{"compound": "amorphous-phase InGaZnO4", "system": "O atom (bonded to 3 In; 2.97 Å from the defect) at an O vacancy holding two H (charge +2; as one H on metal and a hydroxyl; the missing O was bonded to 2 Ga and 1 Zn; nearest metals Ga at 2.0 Å, Zn at 2.1 Å, Ga at 2.5 Å, Ga at 3.1 Å and In at 3.4 Å)", "method": "r2SCAN", "remark": "not checked against measurements; a learned potential made the glass; without the cell's charged background, about 0.2 eV higher per unit of positive charge; with the core hole its sign may differ", "initial-state O 1s binding-energy shift (relative to its element's mean in the defect-free film) [eV]": -0.10, "initial-state O 1s binding-energy shift (relative to the same atom without the defect) [eV]": 0.43}